Calculated properties

We ran r2SCAN on a Ga atom (bonded to 4 O; 3.00 Å from the defect) at interstitial H (charge +1; as a hydroxyl; nearest metals Ga at 2.5 Å, Zn at 2.5 Å, Zn at 2.6 Å, In at 2.8 Å and Ga at 3.0 Å) in non-crystalline In–Ga–Zn oxide with [In]:[Ga]:[Zn] = 1:2:1 (remark: not checked against measurements; a learned potential made the glass; without the cell's charged background, about 0.2 eV higher per unit of positive charge; with the core hole its sign may differ) and found that its initial-state Ga 1s core-level binding energy shift relative to the Ga average in the defect-free film is 0.33 eV and its change in the atom's initial-state Ga 1s binding energy on introducing the defect is -0.28 eV.
We ran RPBE at r2SCAN's lattice on Si_La–H_i in hexagonal lanthanum oxide (charge +2, C1 but nearly Cs symmetry, local vibrational mode: the highest of 7, mainly a stretch of O-H) (remark: may depend on the cell's size and k-points) and found that its harmonic frequency is 3470 cm^-1.
When the point defect Ti_Zn in cubic zinc telluride (ground-state configuration in each charge state) is calculated with HSE06 (remark: not checked against measurements), the (1+/0) level relative to the valence band maximum is 0.65 eV, the pressure dependence of the (+1/0) level above E_V, d(E_T − E_V)/dP is -9 meV/GPa and the pressure dependence of the (+1/0) level depth below E_C, d(E_C − E_T)/dP is 118 meV/GPa.
We ran r2SCAN+rVV10 on rev-vdW-DF2 geometries on an ordered monolayer of the thiol C11H24OS (R-SH → RS* + ½ H2, R = 11-hydroxyundecyl) on bare Ta(110) substrate (surface density 3.72 molecules per nm², 2 in each cell) (remark: this kind of calculation missed its lab check; such changes were mostly too negative) and found that its work function shift ΔΦ on coating is -2.20 eV.
When Ti on Hf's site next to interstitial Li in monoclinic HfO2 (P21/c) (charge -1, spin 1, about C1 symmetry, nucleus: Li with 5 O at 1.88 to 2.14 Å, 1 Ti at 2.31 Å and 1 Hf at 2.67 Å, part of the defect, 2.31 Å from the atom with the most spin) is calculated with PBEsol on HSE06 geometries, the ⁷Li Fermi contact coupling A_iso is 9.28 MHz, the ⁷Li dipolar hyperfine coupling T (A∥ = a_iso + 2T) is 2.40 MHz, the e²qQ/h for ⁷Li is -0.22 MHz and the site spin magnetisation (Voronoi-cell integration) is 0.049 electrons.
We ran DD-PBE0 on HSE06 geometries on Ga_Hf–W_Hf in ordered Hf0.5Zr0.5O2 (Pc) (polar orthorhombic phase, Hf and Zr in alternate (001) planes, charge -2, spin 3/2, about C1 symmetry, nucleus: Ga with 6 O at 1.93 to 2.19 Å, part of the defect, 3.52 Å from the atom with the most spin) and found that its site spin magnetisation (Voronoi-cell integration) is 0.006 electrons.
We ran r2SCAN on cubic scandium trialuminide (Pm-3m) (L1_2 structure, uniaxial tension along [210], all other stress components relaxed) and found that its [001] lateral strain at a longitudinal tensile strain of 1% is -0.2 %, its [001] lateral strain at a longitudinal tensile strain of 2.5% is -0.4 %, its [001] lateral strain at a longitudinal tensile strain of 5% is -0.8 %, its [001] lateral strain at a longitudinal tensile strain of 7.5% is -1.5 %, its [001] lateral strain at a longitudinal tensile strain of 10% is -2.3 % and its [001] lateral strain at a longitudinal tensile strain of 12.5% is -3.1 %.
When B at the Σ9 (221)[1-10] symmetric tilt grain boundary in bcc W (substituting for W, 1.11 solute atoms per nm²) is calculated with LAK + Landauer transport (remark: the same calculation in r2SCAN missed its lab check on pure metals' clean boundaries; may not be converged), the change in specific resistance relative to the clean grain boundary is 0.19 fΩ m², the Sharvin-corrected specific resistance is 2.36 fΩ m², the mean electron reflectivity is 63.1 % and the Landauer conductance per unit area is 0.2672 ×10¹⁵ S/m².
When the second intermediate in the aqueous cleavage of the Si-O bond of Si(NH2)(OH)2-OSiH3 (a cluster model of silicon oxynitride) by H2F3⁻ (3 further explicit waters, etchant at 1 mol/L, associative path; at this point: adduct) is calculated with ωB97M-V/SMD//B3LYP-D4, the Wiberg index of the scissile Si–O bond to the leaving group is 0.53, the IAO charge on the central Si atom is 1.87 e and the IAO partial charge of the leaving oxygen atom is -1.02 e.
When the etch step (*O)2Si(OH)2 + H2O(g) + H2O(g) → (*O)Si(OH)3 + *OH + H2O(g) (H2O breaking the Si-O back bond, with a second H2O as the proton's relay; once the site has reacted with 1 H2O) on NH2-terminated α-cristobalite SiO2(101) at 4.9 NH2 nm⁻² (cell area 1.63 nm²) is calculated with rev-vdW-DF2//r2SCAN+rVV10 (remark: r2SCAN+rVV10 missed its lab check on barriers; a higher saddle may lie on the way; a lower path may exist; the surface is metastable, as it has a lower form), the reaction barrier measured from the adsorbed initial state is 0.96 eV, the energy of the transition state with respect to the infinitely separated reactants is -0.09 eV and the reverse activation barrier with respect to the adsorbed final state is 0.46 eV.
When the surface reaction CH3N(CH3)CH2CHN(CH3)CH3_ads → CH3N(CH3)CH2CH_ads + N(CH3)2_ads on NiAl(100), Al termination is calculated with rev-vdW-DF2, the r(N···C) of the scissile bond in the transition structure is 2.26 Å, the magnitude of the imaginary frequency at the transition state in the rigid-slab approximation is 288 cm^-1, the total net Bader charge of the adsorbed species in the TS geometry is -1.50 e and the ZPE difference between transition state and initial state is -0.15 eV.
We ran r2SCAN on an O atom (neighbours Zn at 1.95 Å (which has 4 O), Zn at 2.04 Å (4 O), In at 2.13 Å (5 O), In at 2.39 Å (3 O); 3.52 Å from the defect) at an O vacancy holding one H (charge -1; as H on metal; the missing O was bonded to 2 In and 2 Zn; nearest metals Zn at 1.9 Å, In at 2.1 Å, Zn at 2.4 Å, In at 2.5 Å and Zn at 2.9 Å) in In-Zn-O in the amorphous phase (In:Zn at. ratio 1:2) (remark: such values missed their lab check; a learned potential made the glass; it may ionize in a larger cell; metals trap two of the electrons, and in HSE06 such forms are almost never as stable as charge +1; includes a lasting rearrangement of the glass) and found that its ¹⁷O C_Q is -3.03 MHz and its asymmetry η_Q of the quadrupole coupling tensor is 0.37.
We ran rev-vdW-DF2 on the reaction Co(acac)3* → Co(acac)2* + acac* on Co/Si-terminated CoSi(100) precovered with 14.1 Si per nm² (1.56 nm² cell, acac: acetylacetonate) and found that its r(Co···O) of the scissile bond in the transition structure is 2.23 Å, its magnitude of the imaginary frequency at the transition state in the rigid-slab approximation is 85 cm^-1, its total net Bader charge of the adsorbed species in the TS geometry is -1.33 e and its ZPE difference between transition state and initial state is -0.08 eV.
We ran rev-vdW-DF2 on AlH2(N(CH3)3) adsorbed on Al/Cu-terminated η2-CuAl(001) (axes b < c < a) and found that its ΔΦ_ads at an area of 1.23 nm² per adsorbate is -1.20 eV and its highest harmonic wavenumber of the adsorbate is 3048 cm^-1.
When the etch step (*Si)(*SiH)2Si• + CH2F2(g) → (*Si)(*SiH)2SiF + CH2F(g) (the dangling bond taking F from CH2F2) on Si(110):H (1 H per top Si) (cell area 1.25 nm²) is calculated with rev-vdW-DF2//r2SCAN+rVV10 (remark: r2SCAN+rVV10 missed its lab check on barriers; semilocal DFT tends to lower or remove radicals' barriers), the reaction barrier measured from the adsorbed initial state is 0.77 eV, the energy of the transition state with respect to the infinitely separated reactants is 0.63 eV, the reverse activation barrier with respect to the adsorbed final state is 1.23 eV and the effective barrier (largest energy rise from an earlier to a later state along the pathway, including desorption) is 0.77 eV.
We ran PBEsol on r2SCAN geometries on an extra Zr atom in amorphous Ta50Si20N30 (relaxed from the largest voids, mean over sites) (remark: not checked against measurements; a learned potential made the glass) and found that its E_sol vs. bulk Zr is -0.78 eV.